We ran GLLB-SC on SrHfO3 in Amm2 and found that its CBM effective mass is 0.62 m_e. We ran GGA-PBEsol on Pt2CoFe3 in P3m1 and found that its mass density is 13.33 g/cc, its average nearest-neighbor distance is 2.523 Å, its unit-cell edge length a is 2.651 Å, its lattice parameter c is 12.63 Å and its average of the 12 shortest interatomic distances from the Pt site is 2.714 Å.